{"formula": "RbKZn₂F₆", "sg": "Fm3̄m", "xc": "WC", "remark": "doubtful: it includes the strain energy of another functional's geometry", "alloy formation enthalpy from the Pm3̄m parent compounds KZnF₃ and RbZnF₃ [meV per atom]": 1.578}